| compound | case | method | remark | result |
|---|---|---|---|---|
| reaction RuCp2* → Ru(Cp)* + (Cp)* on Al-terminated RuAl(100) precovered with 6.2 CH3 per nm² | lateral cell area: 1.61 nm² | harmonic transition-state theory on rev-vdW-DF2 | this method missed its lab check on clean surfaces' barriers; the saddle has no imaginary mode on a rigid slab; a lower path may have been missed; DFT didn't follow the whole path; may be too fast, as any rise to the separated fragments isn't counted | log10 of the rate constant of the forward reaction in s⁻¹ at 200 °C -10.8; log10 of the rate constant of the forward reaction in s⁻¹ at 300 °C -6.8; log10 of the rate constant of the forward reaction in s⁻¹ at 400 °C -3.9; log10 of the reactive sticking probability at 300 °C, assuming no blocking by the layer -18.1 |
| Si(100)-(2×1) dimer rows capped with one H per dimer atom, 3.4 H per nm² swapped for F | one impact of a neutral 25 eV Ar atom, normal-incidence trajectory, lateral offset 1.44 Å from F (1.5 Å above top) and 1.75 Å from Si (at top), T = 0 K, evaluated when the force on the projectile is greatest | PBEsol on r2SCAN geometries | not checked against measurements; one trajectory, not a mean | potential energy V (zero for the slab at rest with the projectile far away) 7.94 eV |
| bare Cu(111) surface | C atom (bonded to O and Ni) of intact adsorbed Ni(CO)4, 1.14 nm⁻² coverage | r2SCAN ΔSCF on r2SCAN+rVV10 geometries | not checked against measurements | C 1s BE shift (adsorbate-free surface WF added, ref. C bound to O and Ni in Ni(CO)4 gas) -2.51 eV; initial-state part of the C 1s shift (relative to C bonded to O and Ni in gaseous Ni(CO)4, after adding the adsorbate-free surface's work function) 0.54 eV; final-state (screening) part of the C 1s shift (relative to C bonded to O and Ni in gaseous Ni(CO)4, after adding the adsorbate-free surface's work function) -3.05 eV |
| reaction Zr(N(CH3)2)2* + H* → Zr(N(CH3)2)* + HN(CH3)2* on Al-terminated D023-ZrAl3(110) | - | rev-vdW-DF2 | the saddle is only one stage's, and another may be higher; DFT didn't follow the whole path | Zr-N bond length in the transition state (breaking bond) 3.10 Å; forming N-H bond distance at the TS 1.03 Å; magnitude of the imaginary frequency at the transition state in the rigid-slab approximation 124 1/cm; Bader charge on the adsorbate in the transition state (net) 0.64 e; zero-point energy correction to the forward activation energy 0.16 eV |
| clean c-TaN(100) with a distorted structure | surface Ta atom (bonded to 5 N and H, and to C of the adsorbate; 0.6 Å below the adsorbate-free surface's top heavy atom) beside intact adsorbed AlMe2(OiPr), 0.65 nm⁻² coverage | PBEsol ΔSCF on r2SCAN+rVV10 geometries | its lab check passed, but had no case like this; the thin slab distorts; the surface is metastable, as it has a lower form; the slab is probably too thin, so it may be 0.4 eV off | Ta 4f7/2 CLS relative to the substrate component -0.18 eV |
| the reaction W(CH3)* → W* + CH3* on Si-terminated tetragonal WSi2(112) precovered with 4.8 CH per nm² | 1.24 nm² cell | harmonic transition-state theory on rev-vdW-DF2 | this method missed its lab check on clean surfaces' barriers; the layer rearranges into a higher form than its reference, and a lower one may exist; the surface itself rearranges; only an estimate, as no saddle converged | log10 k_b (s⁻¹ per site, unit coverages) at 300 °C -1.3 |
| monoclinic (P21/c) ZrO2 with Mg on 3.12% of the cation sites, compensating vacancies on 1.56% of the O sites and uncompensated vacancies on 3.12% of the O sites | stress-free, one quasi-random Zr31MgO61 cell | HSE06 | not checked against measurements | smallest pseudocubic lattice constant 5.150 Å; intermediate pseudocubic lattice parameter 5.178 Å; long-axis lattice parameter of the pseudocubic cell 5.313 Å |
| amorphous In-Ga-Zn oxide (In:Ga:Zn = 3:1:1) | Zn atom (bonded to 4 O; 2.37 Å from the defect) at interstitial H (charge -1; as a hydroxyl; nearest metals Zn at 2.4 Å, In at 2.6 Å, Ga at 2.6 Å, In at 2.7 Å and In at 2.9 Å) | HSE06 on r2SCAN geometries | such values missed their lab check; a learned potential made the glass; metals trap two of the electrons, and in HSE06 such forms are almost never as stable as charge +1; includes a lasting rearrangement of the glass | ⁶⁷Zn NMR quadrupolar coupling parameter C_Q 33.1 MHz |